r2SCAN molecular dynamics run on AlN(0001), with NH2 on three in four of the top Al atoms and NH3 on the rest, then modified (NH2 replaced by F: 1.0 per nm²), recoil ejection of AlF from the surface, AlF recoiling as a unit along the outward normal, bound to the surface by 3 Al–N bonds, its Al initially 2.52 Å below the uppermost atom, 1.00 nm² supercell at 0 K (remark: not checked against measurements; may be off, as the trajectory didn't conserve energy well) finished: estimated outward translational kinetic energy of emitted AlF(NH2)2 far from the surface, given a recoil of 15.69 eV = 0.87 eV